Calculated properties

r2SCAN+rVV10 predicts that monoclinic Se4SCl2 (space group C2) has a ρ of 3.67 g/cm^3, a formation energy with respect to competing phases of 53 meV/atom and a cohesive energy of 2.50 eV atom⁻¹.